Relaxed structures from a DFT study of interstitial Cl at the 90° Shockley partial in Si (Fd-3m)

They can include metastable forms and reference structures, such as a clean host or a free molecule. Learned potentials proposed many of the starting structures, and made any amorphous part.

The defect in the dipole's cell (ClSi576, charge +1), relaxed in r2SCAN:
577
Lattice="18.8433 -18.9121 -0.0004 21.0148 18.9121 -0.0003 0 0 15.3992" pbc="T T T"
Si 16.448 -13.003 0.04
Si 23.086 -12.983 0.043
Si 18.665 -12.21 0.036
Si 25.258 -12.142 0.039
Si 11.922 -9.862 0.029
Si 7.472 -6.652 0.046
Si 9.703 -5.792 0.043
Si 35.985 0.408 0.049
Si 30.678 5.857 0.005
Si 32.932 6.648 0.036
Si 26.245 9.061 0
Si 28.482 9.864 0.026
Si 15.183 12.176 0.038
Si 21.767 12.199 0.029
Si 17.388 12.923 0.004
Si 23.978 12.995 0.041
Si 17.343 15.251 0.015
Si 21.014 -16.151 0.09
Si 16.548 -15.362 0.084
Si 9.696 -3.375 0.064
Si 31.86 -2.904 0.093
Si 5.082 -2.747 0.099
Si 38.17 -0.41 0.068
Si 35.351 2.718 0.099
Si 8.642 2.902 0.127
Si 4.346 3.575 0.096
Si 23.891 15.354 0.077
Si 19.492 16.129 0.059
Si 4.761 -0.39 0.249
Si 2.512 0.406 0.169
Si 31.82 -0.588 0.37
Si 9.091 0.623 0.525
Si 11.355 0.631 1.423
Si 15.728 -0.4 1.694
Si 24.625 0.402 1.728
Si 19.877 -3.555 1.835
Si 26.428 -3.555 1.848
Si 13.142 -3.48 1.823
Si 15.439 -2.747 1.822
Si 22.112 -2.746 1.831
Si 22.371 -0.394 1.766
Si 28.65 -0.432 1.754
Si 17.985 0.391 1.761
Si 18.266 2.74 1.821
Si 24.93 2.748 1.839
Si 11.768 2.914 1.784
Si 20.501 3.543 1.837
Si 27.221 3.494 1.848
Si 13.981 3.599 1.806
Si 14.044 5.939 1.846
Si 15.26 -9.887 1.923
Si 21.942 -9.843 1.92
Si 28.525 -9.777 1.872
Si 17.497 -9.087 1.915
Si 24.139 -9.029 1.914
Si 17.537 -6.716 1.876
Si 24.157 -6.684 1.88
Si 30.754 -6.745 1.873
Si 13.078 -5.862 1.877
Si 19.771 -5.917 1.872
Si 26.363 -5.899 1.867
Si 28.634 -2.797 1.872
Si 20.619 5.9 1.872
Si 27.309 5.873 1.889
Si 16.25 6.702 1.869
Si 22.849 6.696 1.883
Si 9.686 6.815 1.863
Si 16.279 9.046 1.909
Si 22.894 9.058 1.918
Si 11.908 9.841 1.87
Si 18.484 9.83 1.916
Si 25.123 9.848 1.93
Si 17.702 -16.155 2.006
Si 19.898 -15.353 2.008
Si 19.784 -12.998 1.965
Si 15.263 -12.277 1.955
Si 21.982 -12.197 1.961
Si 10.804 -9.034 1.952
Si 10.822 -6.628 1.956
Si 6.32 -5.885 1.977
Si 32.943 -5.932 1.971
Si 6.254 -3.513 2.013
Si 35.18 -2.97 1.996
Si 8.472 -2.65 2.025
Si 35.436 -0.656 2.033
Cl 33.372 -0.114 1.979
Si 31.615 2.694 1.989
Si 5.441 2.772 2.032
Si 34.02 3.354 1.99
Si 7.567 3.67 2.039
Si 34.034 5.783 1.963
Si 7.508 6.003 1.969
Si 29.566 6.643 1.951
Si 29.593 9.042 1.953
Si 18.465 12.178 1.955
Si 25.11 12.218 1.962
Si 20.658 12.984 1.962
Si 20.572 15.338 2.001
Si 22.761 16.144 2.012
Si 32.92 -3.577 2.059
Si 1.459 -0.406 2.094
Si 39.076 0.402 2.072
Si 5.82 0.426 2.2
Si 30.735 0.453 2.197
Si 8.095 -0.311 2.385
Si 12.367 -0.306 3.418
Si 14.657 0.403 3.594
Si 12.023 -2.65 3.739
Si 19.055 -0.408 3.693
Si 25.493 -0.402 3.733
Si 21.305 0.402 3.707
Si 27.677 0.378 3.689
Si 14.984 2.748 3.722
Si 10.768 3.764 3.735
Si 18.62 -9.861 3.844
Si 25.219 -9.821 3.842
Si 14.153 -9.069 3.843
Si 20.835 -9.063 3.838
Si 27.416 -9.042 3.799
Si 14.187 -6.684 3.804
Si 20.86 -6.707 3.803
Si 27.415 -6.723 3.787
Si 29.634 -6.039 3.784
Si 16.439 -5.915 3.796
Si 23.071 -5.903 3.8
Si 29.637 -3.733 3.775
Si 23.155 -3.551 3.768
Si 16.538 -3.55 3.753
Si 18.796 -2.76 3.757
Si 25.365 -2.758 3.766
Si 28.261 2.693 3.821
Si 21.58 2.752 3.761
Si 17.205 3.536 3.75
Si 23.835 3.548 3.771
Si 17.313 5.893 3.79
Si 23.951 5.909 3.806
Si 10.773 6.07 3.776
Si 12.99 6.749 3.774
Si 19.53 6.686 3.802
Si 26.202 6.684 3.82
Si 19.573 9.042 3.84
Si 12.995 9.071 3.796
Si 15.193 9.839 3.835
Si 21.786 9.841 3.848
Si 21.01 -16.155 3.942
Si 16.524 -15.377 3.906
Si 16.434 -13.016 3.881
Si 23.08 -12.991 3.892
Si 18.652 -12.221 3.879
Si 25.251 -12.154 3.887
Si 11.916 -9.873 3.871
Si 7.473 -6.654 3.897
Si 9.704 -5.793 3.893
Si 9.698 -3.376 3.914
Si 35.319 2.707 3.904
Si 4.341 3.569 3.946
Si 30.66 5.836 3.912
Si 32.918 6.631 3.886
Si 26.244 9.062 3.852
Si 28.483 9.862 3.881
Si 15.175 12.176 3.887
Si 21.766 12.199 3.885
Si 17.376 12.93 3.909
Si 23.978 12.994 3.894
Si 23.89 15.353 3.934
Si 19.471 16.131 3.945
Si 31.745 -2.814 3.965
Si 5.082 -2.748 3.951
Si 38.046 -0.416 4.032
Si 2.509 0.403 4.03
Si 8.643 2.902 3.976
Si 30.595 3.442 3.962
Si 17.323 15.261 3.984
Si 4.76 -0.392 4.101
Si 35.798 0.375 4.097
Si 31.059 -0.578 4.356
Si 9.095 0.624 4.374
Si 11.358 0.632 5.272
Si 28.893 -0.647 5.38
Si 15.729 -0.401 5.545
Si 17.987 0.389 5.615
Si 11.768 2.915 5.634
Si 28.513 -9.791 5.721
Si 30.727 -6.779 5.718
Si 17.543 -6.705 5.728
Si 24.138 -6.711 5.728
Si 13.08 -5.864 5.725
Si 19.773 -5.913 5.725
Si 26.341 -5.947 5.711
Si 19.872 -3.554 5.692
Si 26.378 -3.619 5.689
Si 13.144 -3.481 5.671
Si 28.581 -2.937 5.678
Si 15.44 -2.748 5.672
Si 22.101 -2.748 5.695
Si 22.304 -0.393 5.669
Si 24.519 0.423 5.667
Si 18.266 2.738 5.673
Si 24.901 2.761 5.714
Si 20.5 3.542 5.691
Si 27.187 3.526 5.742
Si 13.98 3.6 5.654
Si 14.043 5.94 5.695
Si 20.618 5.899 5.724
Si 16.248 6.705 5.717
Si 22.848 6.696 5.736
Si 9.68 6.805 5.713
Si 11.896 9.817 5.72
Si 17.68 -16.155 5.847
Si 13.078 -13.037 5.81
Si 19.774 -13.003 5.811
Si 15.304 -12.226 5.802
Si 21.972 -12.207 5.809
Si 15.281 -9.854 5.772
Si 21.931 -9.855 5.769
Si 17.512 -9.068 5.764
Si 10.806 -9.039 5.801
Si 24.126 -9.05 5.763
Si 10.825 -6.632 5.803
Si 32.902 -5.962 5.803
Si 6.322 -5.885 5.828
Si 34.161 3.5 5.836
Si 27.297 5.894 5.759
Si 7.503 5.997 5.818
Si 29.557 6.655 5.828
Si 16.275 9.049 5.756
Si 29.592 9.049 5.814
Si 22.895 9.057 5.77
Si 18.483 9.822 5.775
Si 25.124 9.848 5.782
Si 18.466 12.166 5.827
Si 25.112 12.217 5.814
Si 20.654 12.986 5.817
Si 19.881 -15.357 5.851
Si 32.84 -3.624 5.863
Si 6.256 -3.514 5.863
Si 34.99 -2.79 5.853
Si 8.475 -2.65 5.874
Si 31.919 2.682 5.853
Si 5.44 2.769 5.881
Si 7.566 3.666 5.889
Si 20.57 15.341 5.866
Si 22.759 16.145 5.868
Si 34.576 -0.451 5.959
Si 1.453 -0.406 5.952
Si 5.824 0.424 6.048
Si 39.07 0.408 5.953
Si 32.269 0.339 6.123
Si 8.099 -0.311 6.234
Si 12.37 -0.306 7.267
Si 27.975 0.321 7.36
Si 14.658 0.405 7.444
Si 25.691 -0.401 7.502
Si 27.415 -6.73 7.638
Si 29.635 -6.051 7.638
Si 16.441 -5.912 7.648
Si 29.636 -3.747 7.612
Si 16.535 -3.549 7.607
Si 23.176 -3.54 7.62
Si 18.791 -2.76 7.615
Si 12.025 -2.65 7.588
Si 25.394 -2.748 7.606
Si 19.031 -0.406 7.566
Si 21.268 0.406 7.593
Si 28.359 2.664 7.615
Si 14.981 2.751 7.573
Si 21.569 2.754 7.623
Si 17.202 3.536 7.599
Si 23.822 3.558 7.64
Si 10.768 3.764 7.585
Si 17.31 5.892 7.637
Si 10.772 6.069 7.626
Si 12.99 6.747 7.625
Si 12.994 9.067 7.647
Si 16.445 -13.001 7.734
Si 23.077 -12.992 7.74
Si 18.661 -12.212 7.732
Si 25.249 -12.157 7.737
Si 11.922 -9.863 7.724
Si 18.627 -9.851 7.695
Si 25.217 -9.824 7.692
Si 14.16 -9.06 7.694
Si 20.841 -9.057 7.69
Si 27.414 -9.049 7.651
Si 14.189 -6.678 7.656
Si 20.87 -6.699 7.655
Si 7.475 -6.65 7.749
Si 23.083 -5.895 7.65
Si 9.708 -5.794 7.741
Si 30.699 5.799 7.743
Si 23.946 5.917 7.665
Si 32.938 6.648 7.736
Si 19.528 6.683 7.654
Si 26.196 6.695 7.684
Si 19.573 9.036 7.692
Si 26.244 9.069 7.709
Si 15.189 9.844 7.681
Si 21.784 9.841 7.698
Si 28.483 9.868 7.736
Si 15.161 12.181 7.722
Si 21.767 12.2 7.734
Si 17.344 12.989 7.731
Si 23.979 12.995 7.743
Si 21.006 -16.154 7.785
Si 16.543 -15.362 7.768
Si 9.702 -3.377 7.762
Si 31.766 -2.872 7.811
Si 5.085 -2.746 7.8
Si 37.938 -0.409 7.839
Si 35.343 2.742 7.774
Si 8.643 2.902 7.827
Si 30.7 3.382 7.761
Si 4.338 3.568 7.792
Si 17.252 15.341 7.775
Si 23.894 15.353 7.782
Si 19.43 16.15 7.778
Si 4.767 -0.39 7.949
Si 2.519 0.406 7.874
Si 35.66 0.382 7.867
Si 31.32 -0.591 8.185
Si 9.102 0.625 8.221
Si 11.362 0.633 9.121
Si 29.061 -0.605 9.177
Si 15.717 -0.4 9.402
Si 26.427 -3.582 9.531
Si 13.141 -3.48 9.524
Si 19.884 -3.548 9.542
Si 28.645 -2.89 9.516
Si 15.436 -2.747 9.525
Si 22.119 -2.741 9.542
Si 22.387 -0.392 9.489
Si 17.969 0.393 9.478
Si 24.649 0.404 9.452
Si 18.256 2.742 9.527
Si 24.948 2.75 9.543
Si 11.768 2.916 9.485
Si 20.49 3.543 9.545
Si 27.25 3.49 9.549
Si 13.979 3.604 9.507
Si 14.041 5.944 9.549
Si 15.287 -9.846 9.623
Si 21.941 -9.845 9.619
Si 28.514 -9.792 9.573
Si 17.519 -9.062 9.616
Si 24.137 -9.036 9.613
Si 30.733 -6.781 9.572
Si 17.55 -6.699 9.578
Si 24.158 -6.693 9.578
Si 13.08 -5.861 9.577
Si 19.782 -5.907 9.576
Si 26.364 -5.92 9.56
Si 20.615 5.897 9.575
Si 27.321 5.87 9.591
Si 16.248 6.705 9.565
Si 22.842 6.702 9.588
Si 9.68 6.804 9.564
Si 16.275 9.048 9.599
Si 22.893 9.061 9.619
Si 11.898 9.815 9.573
Si 18.475 9.841 9.611
Si 25.121 9.855 9.632
Si 18.45 12.193 9.644
Si 17.696 -16.149 9.697
Si 19.892 -15.351 9.703
Si 13.086 -13.025 9.667
Si 19.782 -12.996 9.662
Si 15.312 -12.217 9.656
Si 21.98 -12.199 9.66
Si 10.81 -9.034 9.652
Si 10.825 -6.628 9.655
Si 32.914 -5.977 9.658
Si 6.322 -5.879 9.675
Si 32.859 -3.644 9.718
Si 6.261 -3.51 9.709
Si 34.997 -2.771 9.708
Si 8.479 -2.65 9.722
Si 39.044 0.405 9.74
Si 31.949 2.66 9.714
Si 5.438 2.77 9.729
Si 34.175 3.515 9.694
Si 7.564 3.667 9.738
Si 7.502 5.998 9.669
Si 29.582 6.633 9.656
Si 29.602 9.037 9.655
Si 25.114 12.221 9.662
Si 20.647 12.993 9.656
Si 20.555 15.347 9.69
Si 22.75 16.147 9.705
Si 1.437 -0.404 9.772
Si 34.633 -0.422 9.846
Si 5.84 0.427 9.89
Si 8.109 -0.31 10.08
Si 32.345 0.321 10.053
Si 12.36 -0.305 11.121
Si 28.061 0.326 11.192
Si 25.756 -0.394 11.342
Si 14.646 0.405 11.298
Si 12.021 -2.65 11.44
Si 19.061 -0.405 11.4
Si 21.316 0.402 11.414
Si 14.978 2.75 11.425
Si 10.767 3.764 11.436
Si 18.635 -9.844 11.546
Si 25.223 -9.818 11.543
Si 14.164 -9.055 11.545
Si 20.85 -9.049 11.54
Si 27.419 -9.039 11.501
Si 14.192 -6.674 11.507
Si 20.88 -6.691 11.504
Si 27.425 -6.719 11.489
Si 29.645 -6.038 11.49
Si 16.444 -5.908 11.498
Si 23.096 -5.885 11.5
Si 29.657 -3.732 11.465
Si 16.54 -3.545 11.456
Si 23.198 -3.53 11.466
Si 18.799 -2.756 11.461
Si 25.423 -2.735 11.45
Si 28.383 2.672 11.464
Si 21.583 2.752 11.46
Si 17.197 3.541 11.453
Si 23.839 3.549 11.464
Si 17.307 5.898 11.489
Si 23.952 5.911 11.503
Si 10.771 6.07 11.478
Si 19.526 6.686 11.498
Si 26.202 6.687 11.511
Si 12.987 6.754 11.481
Si 19.572 9.039 11.525
Si 12.991 9.078 11.506
Si 26.246 9.064 11.548
Si 15.196 9.83 11.531
Si 21.783 9.843 11.544
Si 21.01 -16.151 11.636
Si 16.564 -15.35 11.62
Si 16.457 -12.991 11.585
Si 23.081 -12.988 11.592
Si 18.671 -12.203 11.582
Si 25.253 -12.151 11.588
Si 11.926 -9.855 11.577
Si 7.473 -6.647 11.593
Si 9.706 -5.793 11.592
Si 9.699 -3.376 11.614
Si 5.086 -2.746 11.642
Si 35.369 2.753 11.626
Si 30.72 3.392 11.604
Si 4.342 3.572 11.644
Si 30.709 5.808 11.59
Si 32.946 6.658 11.59
Si 28.482 9.872 11.571
Si 15.178 12.16 11.568
Si 21.768 12.2 11.572
Si 17.357 12.979 11.574
Si 23.979 12.996 11.587
Si 17.277 15.329 11.607
Si 23.895 15.354 11.619
Si 19.45 16.146 11.62
Si 31.796 -2.887 11.669
Si 38.018 -0.405 11.673
Si 2.535 0.41 11.687
Si 35.779 0.404 11.7
Si 8.641 2.902 11.676
Si 4.777 -0.389 11.78
Si 31.376 -0.609 12.084
Si 9.092 0.625 12.076
Si 11.353 0.632 12.976
Si 29.11 -0.592 13.053
Si 15.725 -0.4 13.244
Si 22.401 -0.39 13.33
Si 17.982 0.392 13.312
Si 24.666 0.405 13.284
Si 11.766 2.915 13.335
Si 28.516 -9.782 13.426
Si 17.553 -6.696 13.428
Si 24.166 -6.685 13.43
Si 30.731 -6.748 13.44
Si 13.079 -5.862 13.428
Si 19.785 -5.903 13.424
Si 26.375 -5.909 13.412
Si 26.44 -3.57 13.383
Si 13.142 -3.479 13.374
Si 19.891 -3.545 13.388
Si 28.659 -2.867 13.366
Si 15.437 -2.747 13.373
Si 22.128 -2.738 13.385
Si 18.265 2.742 13.371
Si 24.937 2.754 13.38
Si 20.5 3.545 13.386
Si 27.224 3.506 13.372
Si 13.978 3.601 13.357
Si 14.042 5.941 13.398
Si 20.617 5.902 13.42
Si 27.311 5.882 13.429
Si 16.247 6.707 13.42
Si 22.848 6.697 13.431
Si 9.682 6.811 13.416
Si 11.895 9.84 13.433
Si 13.099 -13.014 13.52
Si 19.786 -12.991 13.515
Si 15.322 -12.21 13.507
Si 21.984 -12.194 13.512
Si 15.292 -9.841 13.475
Si 21.945 -9.84 13.471
Si 17.522 -9.058 13.466
Si 10.808 -9.033 13.502
Si 24.142 -9.029 13.464
Si 10.824 -6.627 13.506
Si 32.934 -6.003 13.505
Si 6.32 -5.884 13.524
Si 35.04 -2.804 13.547
Si 39.152 0.423 13.546
Si 34.202 3.527 13.549
Si 7.505 6.001 13.52
Si 29.563 6.666 13.479
Si 16.276 9.051 13.457
Si 22.894 9.059 13.465
Si 29.593 9.057 13.493
Si 18.485 9.82 13.453
Si 25.123 9.848 13.478
Si 18.473 12.163 13.473
Si 25.11 12.218 13.509
Si 20.662 12.983 13.501
Si 20.582 15.336 13.526
Si 22.77 16.146 13.547
Si 17.701 -16.146 13.554
Si 19.897 -15.345 13.558
Si 32.905 -3.681 13.552
Si 6.253 -3.512 13.56
Si 8.472 -2.649 13.573
Si 1.506 -0.401 13.602
Si 34.788 -0.445 13.643
Si 31.97 2.707 13.564
Si 5.439 2.772 13.58
Si 7.565 3.669 13.589
Si 5.817 0.425 13.744
Si 32.571 0.401 13.79
Si 8.092 -0.311 13.933
Si 12.365 -0.306 14.969
Si 28.055 0.354 15.048
Si 14.654 0.404 15.144
Si 19.055 -0.406 15.241
Si 25.748 -0.396 15.186
Si 21.305 0.404 15.248
Si 27.44 -6.687 15.346
Si 16.441 -5.912 15.347
Si 23.091 -5.886 15.348
Si 16.538 -3.548 15.303
Si 23.194 -3.53 15.314
Si 18.797 -2.758 15.305
Si 25.421 -2.737 15.301
Si 12.021 -2.649 15.289
Si 14.983 2.749 15.272
Si 28.332 2.703 15.29
Si 21.583 2.753 15.308
Si 17.204 3.538 15.299
Si 23.84 3.547 15.314
Si 10.766 3.764 15.286
Si 17.312 5.895 15.338
Si 10.773 6.07 15.327
Si 12.99 6.75 15.327
Si 19.53 6.688 15.35
Si 12.997 9.072 15.349
Si 18.629 -9.85 15.397
Si 25.232 -9.804 15.394
Si 14.158 -9.061 15.395
Si 20.845 -9.052 15.39
Si 27.43 -9.016 15.354
Si 14.189 -6.678 15.357
Si 20.876 -6.694 15.353
Si 29.655 -5.958 15.359
Si 29.658 -3.623 15.352
Si 30.628 3.47 15.39
Si 23.952 5.909 15.352
Si 26.203 6.682 15.364
Si 19.573 9.043 15.383
Si 15.196 9.84 15.392
Si 21.786 9.841 15.395
